vdW-DF-cx run on MgNi2Al [No. 194] finished: lowest q = 0 optical phonon frequency ν_opt (minus sign if imaginary) = 109.2 cm-1